Calculated properties

compound & space group & functional & remark & ΔE_mix vs. R-3m Y₂Pt₆Si and R-3m Y₂Pd₆Si [meV/atom] \\
\hline
Y₂Pd₂Pt₄Si & #12 & PET-MAD-S 1.6 (machine-learned potential) & doubtful: the cell and its end members may not have kept one structure & -18.89 \\